Computed values

Within CCSD(T)//PBE0-D3(BJ), the gas-phase reaction In(NEtMe)3 → In(NHMe)(NEtMe)2 + C2H4 (remark: not checked against measurements) is found to have a single-step enthalpy barrier at 298 K of 253.7 kJ/mol. the gas-phase silylation Ru(C2H5)Cp(CO)2 + SiHCl3 → Ru(SiCl3)Cp(CO)2 + C2H6 was studied in PBE0-D3(BJ)//ωB97X-D3(BJ) (remark: not checked against measurements; part of the path wasn't followed, so the barrier may be higher), where its enthalpy of activation at 298 K (singlet pathway, from separated reactants) equals 136.9 kJ/mol. the gas-phase reaction Hdmap → CH3CHCHN(CH3)CH3 + H2O (Hdmap: 1-dimethylamino-2-propanol) was studied in RPBE//PBE0-D3(BJ) (remark: the same calculation in ωB97M-V missed its lab check on main-group barriers), where its single-step activation enthalpy at 298 K equals 233.8 kJ/mol. Within PBE0-D3(BJ), the gas-phase reaction BH2F → BH + HF (remark: not checked against measurements; the saddle lies below the separated products) is found to have a single-step enthalpy barrier at 298 K of 477.9 kJ/mol and an entropy of activation at 298 K and 1 bar (one step) of 14 J/(mol K).